- CuCo₂O₄ (space group I4₁/amd): r2SCAN+U net moment 0.00 μB/atom
- BaYCuO₃ (space group Pbcm): r2SCAN energy of formation -2.67 eV/atom
- Y₂TiN₂ (space group P3̄m1): r2SCAN volume 15.8 Å³/atom
- CuPt₂ScO₆ (space group P2): r2SCAN volume 11.2 Å³/atom
- BaRu2O5 (space group P3m1): r2SCAN (remark: the magnetic order is undecided) largest atomic moment 1.28 μB, magnetisation 0.06 T, size of the spin polarisation at Fermi level 65 %
- (130) ScRe₂CoB₃ surface (space group Cmcm): r2SCAN work function 4.51 eV
- (210) Ta₂IrSi surface (space group P4₂/n): r2SCAN surface energy 2.52 J/m2
- TlZr₂O₂ (space group I4/mmm): r2SCAN bulk modulus 129 GPa